Computed values

According to r2SCAN with HSE06 band edges, aluminum substituting for silicon in monoclinic Cu2CdSiTeSe3 (Cm) (in the growth limit that most favours this defect) has a midgap formation energy of 0.29 eV. At the r2SCAN with HSE06 band edges level, the hydrogen interstitial in hexagonal YZn3N3 (yttrium zinc nitride) (P6_3/mmc) (in the growth limit that most favours this defect) shows a midgap formation energy of 0.86 eV. According to r2SCAN+rVV10 with HSE06 band edges, the indium self-interstitial in monoclinic BiIn3S4 (bismuth indium sulfide) (Cc) (in the growth limit that most favours this defect) has a midgap formation energy of 0.48 eV. At the r2SCAN+rVV10 with HSE06 band edges level, the hydrogen interstitial in orthorhombic Ag2SnTeSe2 (Cmc2_1) (in the growth limit that most favours this defect) shows a midgap formation energy of 1.18 eV. At the r2SCAN with HSE06 band edges level, Zn on Cu's site in MgCuP (Pnma) (in the growth that favours it most) (remark: further charges may be stable) shows a midgap formation energy of 0.69 eV. According to r2SCAN with HSE06 band edges, a bismuth-on-indium antisite in monoclinic Bi3In5S12 (bismuth indium sulfide) (C2/m) (lattice site 2a (0 0 0), growth environment most favourable for its incorporation) has a midgap formation energy of 0.33 eV. According to r2SCAN with HSE06 band edges, fluorine substituting for oxygen in rhombohedral AgNO3 (R3c) (chemical potentials set by the host's decomposition products) has a midgap formation energy of 1.64 eV. According to r2SCAN+rVV10 with HSE06 band edges, cobalt substituting for cadmium in cubic Cd4TeSe3 (P-43m) (in the growth limit that most favours this defect) has a midgap formation energy of 0.35 eV. According to r2SCAN with HSE06 band edges, magnesium substituting for gallium in monoclinic Cu3GaAl2Se6 (copper gallium aluminum selenide) (C2) (in the growth limit that most favours this defect) has a midgap formation energy of 0.01 eV. According to r2SCAN with HSE06 band edges, an oxygen-site vacancy in triclinic CaBi6V4O20 (calcium bismuth vanadium oxide) (P-1) (2i site at (0.06, 0.81, 0.42), under the growth conditions most favorable for the defect) (remark: further charges may be stable) has a midgap formation energy of -0.14 eV. At the r2SCAN with HSE06 band edges level, Sr vacancy in Sr4RhTaO8 (Cmmm) (site 4j at 0 0.15 0.5, in the growth that favours it most) (remark: further charges may be stable) shows a midgap formation energy of -0.08 eV. According to r2SCAN with HSE06 band edges, boron substituting for silicon in tetragonal Ca2Mg2GeSi (P4mm) (in the growth limit that most favours this defect) has a midgap formation energy of 1.68 eV. According to r2SCAN+rVV10 with HSE06 band edges, selenium substituting for tellurium in tetragonal BaTe2 (barium telluride) (I4/mcm) (in the growth limit that most favours this defect) has a midgap formation energy of 0.31 eV. At the r2SCAN+rVV10 with HSE06 band edges level, the cobalt interstitial in rhombohedral GeTe (in the growth limit that most favours this defect) shows a midgap formation energy of 1.82 eV. At the r2SCAN+rVV10 with HSE06 band edges level, O vacancy in SbPO4 (P21/m) (site 4f at 0.18 0.57 0.23, in the growth that favours it most) (remark: further charges may be stable) shows a midgap formation energy of 1.42 eV. According to r2SCAN+rVV10 with HSE06 band edges, N on S's site in MgPSeS2 (C2/m) (in the growth that favours it most) (remark: further charges may be stable) has a midgap formation energy of 1.59 eV. At the r2SCAN with HSE06 band edges level, bromine substituting for sulfur in orthorhombic FeS2 (in the growth limit that most favours this defect) shows a midgap formation energy of 2.74 eV. According to r2SCAN+rVV10 with HSE06 band edges, a cadmium-on-zinc antisite in tetragonal MgCd2ZnTe4 (magnesium cadmium zinc telluride) (I-4) (in the growth limit that most favours this defect) has a midgap formation energy of 0.01 eV. At the r2SCAN with HSE06 band edges level, Si vacancy in Zn2GeSiP4 (I-4) (in the growth that favours it most) shows a midgap formation energy of 1.94 eV. At the r2SCAN+rVV10 with HSE06 band edges level, a sulfur-site vacancy in 3R-WS2 (R3m) (lattice site 3a (0 0 0.42), growth environment most favourable for its incorporation) shows a midgap formation energy of 1.86 eV. At the r2SCAN with HSE06 band edges level, nitrogen substituting for oxygen in monoclinic Cs3Y(PO4)2 (P2_1) (lattice site 2a (0.48 0.8 0.21), growth environment most favourable for its incorporation) shows a midgap formation energy of 1.78 eV. According to r2SCAN with HSE06 band edges, F on O's site in In2Ti2O7 (C2/m) (site 2c at 0 0 0.5, in the growth that favours it most) (remark: further charges may be stable) has a midgap formation energy of -0.69 eV. At the r2SCAN+rVV10 with HSE06 band edges level, aluminum substituting for zinc in tetragonal Zn2TeSe (P-4m2) (in the growth limit that most favours this defect) shows a midgap formation energy of 0.09 eV. At the r2SCAN with HSE06 band edges level, Se on S's site in Mg5Se4S (Immm) (in the growth that favours it most) shows a midgap formation energy of -0.06 eV.